Simulation summary

CdPdAu6 (space group I4/mmm) was studied in MS0, where its formation energy equals -0.13 eV per atom.

Within r2SCAN+rVV10, MgHg2Zn2Se5 (space group I-4m2) is found to have a formation energy of -0.69 eV per atom.

Ag2InSn3 (space group Fmm2) was studied in DFT-r2SCAN, where its formation energy equals 0.09 eV per atom.

Within DFT-HSE06, HfTiMnAu (space group P4mm) is found to have a formation energy of 0.00 eV per atom.